β-Si3N4(0001) with 6.0 NH2 and 6.0 NH per nm², reaction N-H* + GeF4 → N-GeF3* + HF (first ligand exchange), 1.50 nm² cell by transition-state theory on HSE06-D3(BJ)//r2SCAN+rVV10 (remark: r2SCAN+rVV10 missed its lab check on barriers) → log10(k/s⁻¹) from the adsorbed state at 100 °C 1.9, log10(k/s⁻¹) from the adsorbed state at 200 °C 4.3, log10(k/s⁻¹) from the adsorbed state at 300 °C 5.8, log10(k/s⁻¹) from the adsorbed state at 400 °C 6.9
Si2H6 on Si-terminated C54 TiSi2(111) with a preadsorbed fluorine density of 15.4 × 10¹⁴ atoms/cm², supercell area of 1.36 nm² by rev-vdW-DF2 (remark: the surface itself rearranges; the layer rearranges into a lower form than its reference; it may split as it lands; the layer has a lower arrangement that the search missed; may include a further rebuilding of the surface) → Bader net charge Q_ads 0.04 e, adsorption-induced work function change -0.09 eV, highest harmonic wavenumber of the adsorbate 2173 cm^-1
(101)-oriented alpha-cristobalite SiO2 with 4.9 Q3 Si-OH surface sites per nm², band of the rock of CH3 bonded to C (mixed with the C-C stretch of CH3 bonded to C; the 2nd highest in wavenumber of 3 such; 2 modes per cell) at the reacting site after the step O-HfCl3* + iPrOH → O-HfCl2(OiPr)* + HCl (earlier: HfCl4 binds at O-H and loses Cl as HCl), 1.6 nm² surface cell by PBEsol (remark: such values missed their lab check in r2SCAN+rVV10; another conformer than in r2SCAN+rVV10; the product may have lower forms) → intensity-weighted mean harmonic frequency 887 cm^-1
O vacancy with added 2 F near the interface of SiO2 on the polar faces of 4H-SiC, 5.0 Å into the amorphous SiO2 from interface 1, the Si face (0001) of 4H-SiC against SiO2 by HISS (remark: one site in one model; not checked against measurements) → EB (positive = exothermic binding) from 2 atomic F, same charge 0 on both sides of the reaction 11.80 eV, binding energy (positive if bound) relative to 2 free F atoms (Fermi level at the VBM of 4H-SiC) 11.02 eV, binding energy (positive if bound) relative to 2 free F atoms (Fermi level at mid-gap of 4H-SiC) 11.80 eV, binding energy (positive if bound) relative to 2 free F atoms (Fermi level at the CBM of 4H-SiC) 11.80 eV
amorphous Ga2O3, O atom (bonded to 3 Ga; 3.31 Å from the defect) at an O vacancy holding one H (charge -1; as H on metal; the missing O was bonded to 3 Ga; nearest metals Ga at 1.6 Å, Ga at 1.9 Å, Ga at 2.1 Å, Ga at 3.2 Å and Ga at 3.4 Å) by r2SCAN (remark: not checked against measurements; a learned potential made the glass; metals trap two of the electrons; without the cell's charged background, about 0.2 eV higher per unit of positive charge; with the core hole its sign may differ) → O 1s XPS binding energy shift (initial-state approximation) referenced to the mean of all O sites in the defect-free film 0.45 eV, initial-state O 1s core-level binding energy shift relative to the same atom in the defect-free structure 0.00 eV
RhSi in Pnma, interstitial S, most stable site, S next to 1 Si and 3 Rh, host Si displaced off the lattice sites, S taken from S2 gas by r2SCAN (remark: not checked against measurements) → E_sol (no ZPE) 3.02 eV, heat of solution with zero-point correction 3.08 eV
amorphous In-Ga-Zn oxide (In:Ga:Zn = 1:3:6), O atom (bonded to 1 In, 2 Ga and 1 Zn; 2.99 Å from the defect) at an O vacancy with one H 2.9 Å away (charge -1; as H on metal; the missing O was bonded to 1 Ga and 2 Zn; the metals nearest to the vacant site are Ga at 1.5 Å, Zn at 1.7 Å, Zn at 1.8 Å, Zn at 2.7 Å and Ga at 3.3 Å) by HSE06 on r2SCAN geometries (remark: such values missed their lab check; a learned potential made the glass; metals trap two of the electrons, and in HSE06 such forms are almost never as stable as charge +1) → ¹⁷O quadrupole coupling constant (C_Q) 3.82 MHz
otherwise hydrogen-terminated Si(110) surface, band of the Si-H stretch of SiH bonded to Ge and two Si (one mode per cell) at the reacting site after the step SiHCl3(g) → SiHCl2* + Cl* (at two bonded surface atoms (bare Ge and bare Ge)), 1.3 nm² surface cell by PBEsol (remark: the product may have lower forms) → average length of the stretching bonds 1.504 Å
a shorted capacitor of polar (Pca21) Hf0.5Zr0.5O2 (001) between Si-ended CoSi2(001) electrodes, 8 cation planes thick, ordered alloy, fluorite-type CoSi2 strained to fit the film, abrupt single-domain model, polarization counted from cubic fluorite, with 1/2 O removed and 1/2 F added for each outermost cation at its top interface by TASK on r2SCAN+rVV10 geometries (remark: not checked against measurements; the electrode is strained by up to 5.1%; such voltages were far off in lab checks, mostly with the wrong sign) → built-in bias Vbi (TE minus BE electron barrier, D = 0) -0.03 V
zinc-blende ZnSe, nitrogen-chlorine pair (N_{Se}–Cl_{Se}), Cs geometry, charge q = 0 by RPBE at r2SCAN's lattice → ⟨d(N–Zn)⟩ (defect N, 4 neighbors, 64-site cell, 1 k-point) 1.970 Å
surface step RhO(hfac)* → Rh(hfac)* + O* on Rh(100), hfac: hexafluoroacetylacetonate by rev-vdW-DF2 (remark: this method puts whole depositions too far uphill; a bond is so stretched that an adsorbate may be little more than its pieces) → surface reaction energy ΔE, each adsorbate in its own cell 0.17 eV
hydroxylated (-111) surface of monoclinic ZrO2 with 4.5 bridging OH groups per nm², Si atom (bonded to 4 H, and to 2 O of the surface) of intact adsorbed SiH4, surface concentration Γ = 0.75 nm⁻² by PBEsol ΔSCF on r2SCAN+rVV10 geometries (remark: its lab check passed, but had no case like this; a bond of the surface opens) → binding energy Eb of the silicon 2p3/2 level with respect to the vacuum level of the surface without adsorbates (calibrated to one measured line) 105.14 eV
amorphous HfO2 with 6.7 OH groups/nm², O atom (in C6H17HfN2O; bonded to H and Hf; donating an H bond to O) of the adsorbed product of the step O-Hf(NEtMe)3* + H2O → O-Hf(NEtMe)2(OH)* + HNEtMe (earlier: Hf(NEtMe)4 binds at O-H and loses NEtMe as HNEtMe), surface concentration Γ = 0.84 nm⁻² by HSE06 ΔSCF on r2SCAN+rVV10 geometries (remark: not checked against measurements; one small patch, and a learned potential made the glass; the product may have lower forms) → XPS chemical shift of O 1s vs. O bonded to 2 H in H2O(g) -4.73 eV
gaseous Pd(OH)(dmap), name: (1-dimethylamino-2-propoxo)(hydroxo)palladium by ωB97M-V//ωB97X-D3(BJ) (remark: not checked against measurements) → vertical ionization energy 7.96 eV, EA (vertical) 0.84 eV, adiabatic electron affinity (AEA) 1.57 eV, vertical electron detachment energy of the anion 2.06 eV
the aqueous cleavage of the Al-F bond of AlF2(H2O)3-F by HF, 3 further explicit waters, etchant at 1 mol/L, a path on which the metal first binds the new group by r2SCAN-D4/SMD//B3LYP-D4 (remark: this method missed its lab check) → free energy of the product complex with respect to the isolated reactants at 25 °C -15.4 kJ/mol
Hf on Ti's site in amorphous Ti38B25N37, mean over sites by r2SCAN (remark: not checked against measurements; a learned potential made the glass; sites were chosen for an easy hop of the host's atom) → binding energy to a neighboring Ti vacancy (positive = attractive) 0.35 eV, energy barrier for hopping into an adjacent Ti vacancy 1.07 eV, difference in vacancy-mediated diffusion activation energy from Ti self-diffusion, taken as barrier difference less vacancy binding energy -0.48 eV
HfF4(100) surface, ligand transfer F* + TiCl4 → Cl* + TiFCl3, which hands Cl to a top Hf atom (originally bonded to 6 F; already with 2 Cl in place of as many F), 1.52 nm² supercell by ωB97M-V//r2SCAN+rVV10 (remark: not checked against measurements) → adsorption energy E_ads prior to reaction, with negative values for exothermic adsorption -1.05 eV
In-Ga-Zn oxide (amorphous, 5:1:3 metal atomic ratio), O atom (bonded to 1 In and 3 Zn; to 1 In and 2 Zn without the defect; 2.21 Å from the defect) at an O vacancy (charge +2; the missing O was bonded to 2 In and 2 Zn; nearest metals In at 2.1 Å, Zn at 2.4 Å, In at 2.5 Å, Zn at 2.7 Å and Zn at 2.9 Å) by r2SCAN (remark: such values missed their lab check; a learned potential made the glass; includes a lasting rearrangement of the glass) → ¹⁷O quadrupole coupling constant (C_Q) -1.44 MHz, EFG asymmetry parameter η 0.57
HfBr4* + H* → HfBr3* + HBr* step on the (100) surface of HfN with mixed Hf/N termination by rev-vdW-DF2 (remark: freeing the products takes more than this barrier; a reactant or product has no intact minimum) → dTS(Hf-Br), breaking bond 3.67 Å, Br-H bond length in the transition state (forming bond) 1.59 Å, magnitude of the TS imaginary frequency with the slab atoms held fixed 166 cm^-1, transition-state net Bader charge of the adsorbate -0.88 e, ZPE difference between transition state and initial state -0.06 eV
a-Ga-Zn-O (cation ratio Ga:Zn = 5:1), Ga atom (bonded to 6 O; 3.94 Å from the defect) at an O vacancy (charge +2; the missing O was bonded to 3 Ga; nearest metals Ga at 1.9 Å, Ga at 2.6 Å, Ga at 2.8 Å, Ga at 3.0 Å and Ga at 3.0 Å) by HSE06 on r2SCAN geometries (remark: such values missed their lab check; a learned potential made the glass; includes a lasting rearrangement of the glass) → quadrupole interaction constant C_Q of the ⁷¹Ga nucleus 15.3 MHz
antipolar Pbca phase of Hf0.25Zr0.75O2 with Ga substituted on 6.25% of the cation sites and 1.56% of the O sites vacant for charge compensation, zero stress, one Zr23Hf7Ga2O63 special quasirandom structure (SQS) by r2SCAN (remark: not checked against measurements) → shortest edge length of the pseudo-cubic unit cell 5.028 Å, bpc (apc ≤ bpc ≤ cpc) 5.090 Å, longest pseudocubic lattice parameter 5.239 Å
wurtzite GaN doped with 16.7% In on the cation sites, (0001) layer under equibiaxial strain of +3%, one Ga40In8N48 special quasi-random cell, domain-wall-free polarity inversion through the h-BN-like layered structure by r2SCAN+rVV10 → V/N_cation at the transition state 23.38 Å^3, c/a ratio at the saddle point 1.458, calculated energy band gap (at the transition state) 1.58 eV
a (110) superlattice of perovskite SrTiO3 and SrZrO3, 2 and 2 cation planes in turn, stress-free, space group Pc, pseudocubic axes a ≤ b by LDA (remark: not checked against measurements; omits the quantum motion that keeps real SrTiO3 non-polar) → mean Ti polar displacement along the a axis 0.008 Å, average b-axis polar displacement of titanium atoms 0.008 Å, mean Ti polar displacement along the c axis 0.138 Å
polar orthorhombic ZrO2 (space group 29) with cation-site Sc at 12.5% and compensating O vacancies on 3.12% of the O sublattice, one Zr28Sc4O62 quasi-random supercell as a single-domain (001) film, equibiaxial strain of -2%, Voigt axes set with 1 on the long axis and 3 on the polarization vector counted from the fluorite structure by r2SCAN (remark: not checked against measurements; the polar phase is strongly distorted) → C11 340 GPa, C22 415 GPa, C33 418 GPa, C23 159 GPa, C13 91 GPa, C12 185 GPa